DFT results

- ordered Ga0.5In0.5P in P3m1: HSE06@PBE calculated smallest direct gap 1.392 eV [lab value: Ga0.5In0.5P (alloy, F-43m): band gap 1.9 eV (298 K, direct, random alloy (disordered Ga/In))]
- wurtzite CdS in P63mc: CHGNet 0.3.0 (machine-learned potential) lowest optical phonon at the zone centre (negative if imaginary) 31.01 cm⁻¹
- ordered Sn0.375Ge0.0625Si0.5625 in R3m, -1% uniaxial strain along [11-20]: GFN1-xTB (tight binding) volume 26.0 Å³ per atom
- ordered WVSe3.5Te0.5 in P3m1: PBE+D3(BJ) density 7.939 g/cm³, mean distance to the nearest neighbour 2.525 Å, lattice constant a 3.315 Å, lattice constant c 25.27 Å, mean distance from the V site to its 6 nearest neighbours 2.485 Å